Simulation summary

HSE06, on the structure from r2SCAN, of the electrons alone, at long wavelengths predicts that NaSbBr2F2 (space group C2/c) has a birefringence Δn calculated with HSE06 of 0.348 and an index of refraction calculated with HSE06 of 1.865.
HSE06, on the structure from r2SCAN, of the electrons alone, at long wavelengths gives PbC4O4 (space group C2/m) a birefringence Δn calculated with HSE06 of 0.573 and an index of refraction calculated with HSE06 of 1.922.
HSE06, on the structure from r2SCAN, of the electrons alone, at long wavelengths gives Ca(ClO2)2 (space group C2) a birefringence Δn calculated with HSE06 of 0.199 and an index of refraction calculated with HSE06 of 1.590.
HSE06, on the structure from r2SCAN, of the electrons alone, at long wavelengths predicts that HgGaF4 (space group P-1) has a birefringence Δn calculated with HSE06 of 0.257 and an index of refraction calculated with HSE06 of 1.623.
HSE06, on the structure from r2SCAN, of the electrons alone, at long wavelengths gives KPt5(CN)11 (space group P1) a birefringence Δn calculated with HSE06 of 0.486 and an index of refraction calculated with HSE06 of 1.776.
HSE06, on the structure from r2SCAN, of the electrons alone, at long wavelengths gives LiBeAs (space group P4/nmm) a birefringence Δn calculated with HSE06 of 0.312 and an index of refraction calculated with HSE06 of 2.855.
HSE06, on the structure from r2SCAN, of the electrons alone, at long wavelengths predicts that Pb3Ti3O6(BO3)2 (space group P31m) has a birefringence Δn calculated with HSE06 of 0.023 and an index of refraction calculated with HSE06 of 2.159.
HSE06, on the structure from r2SCAN, of the electrons alone, at long wavelengths predicts that NaLaTiO4 (space group P4/nmm) has a birefringence Δn calculated with HSE06 of 0.070 and an index of refraction calculated with HSE06 of 1.983.
HSE06, on the structure from r2SCAN, of the electrons alone, at long wavelengths predicts that HfO(ClO2)2 (space group C222) has a birefringence Δn calculated with HSE06 of 0.309 and an index of refraction calculated with HSE06 of 1.685.
HSE06, on the structure from r2SCAN, of the electrons alone, at long wavelengths gives TaBO4 (space group I41/amd) a birefringence Δn calculated with HSE06 of 0.017 and an index of refraction calculated with HSE06 of 2.117.